compound & symmetry & case & method & remark & result \\
\hline
oxygen vacancy near the HfO2/Si(001) interface & - & depth 0.3 Å in a-HfO2 from interface 1, top Si(001) face/HfO2, site bound to 2 Si and 1 Hf & HSE06 & one site in one model; one charge is only metastable; the defect moves or rebonds away from this site; a nearby site is lower; a lower structure may be missing; this method missed its lab check; includes rebonding & mass-weighted displacement ΔQ between the charge states (+2/0) 19.6 amu^½ Å \\
diamond cubic Si & Fd-3m & Al on Si's site next to a vacancy of Si, net spin 0 μB at charge +1 and 1 μB at charge 0 & HSE06 & - & mass-weighted displacement ΔQ between the charge states (+1/0) 2.95 amu^½ Å; largest displacement of an atom between the charge states (+1/0) 0.41 Å \\
interstitial H near the interface of Si3N4 on Si(001) & - & 0.5 Å into the Si from interface 1, bonded to 1 N at charge +1, bonded to 2 Si at charge -1 & HSE06 & one site in one model; a metastable level; the H stays a proton, with its electrons on the stack's own atoms; this method missed its lab check; includes rebonding & mass-weighted displacement ΔQ between the charge states (0/-1) 9.8 amu^½ Å \\
zinc-blende SiGe & F-43m & Pt on Si's site, an ordered alloy, net spin 1 μB at charge +1 and 2 μB at charge 0 & r2SCAN & the same atoms are lower as another defect; the spin is unsure & mass-weighted displacement ΔQ between the charge states (+1/0) 1.64 amu^½ Å; largest displacement of an atom between the charge states (+1/0) 0.07 Å \\